We ran BEEF-vdW on rev-vdW-DF2 geometries on an ordered monolayer of the phosphonic acid C4H11O3P (R-PO(OH)2 → RPO3* + H2, R = butyl) on pristine (111) facet of Cu (4.55 molecules per nm², 1 per cell) (remark: not checked against measurements) and found that its per-molecule reaction energy ΔE_r (from the uncoated surface and gaseous reactant, ΔE_r < 0 favorable) is -0.45 eV and its bare-substrate work function is 4.98 eV.